Simulation summary

compound & system & theory & remark & energy of the vertical 0 → -1 charge transition level measured from the valence band edge of amorphous Si$_{3}$N$_{4}$ [eV] & reorganization energy in the final charge state, q = 0 → -1 [eV] & energy of the vertical -1 → 0 charge transition level measured from the valence band edge of amorphous Si$_{3}$N$_{4}$ [eV] & reorganization energy in the final charge state, q = -1 → 0 [eV] & 1D configuration coordinate offset ΔQ, charge states 0/-1 [amu^½ Å] \\
\hline
O vacancy near the interface of SiO2 on Si3N4 (model 2) & 0.6 Å into the amorphous SiO2 from interface 1, at a site bonded to 2 Si & DFT-HSE06 & one site in one model; this method missed its lab check & 4.73 & 1.32 & 2.04 & 1.37 & 3.4 \\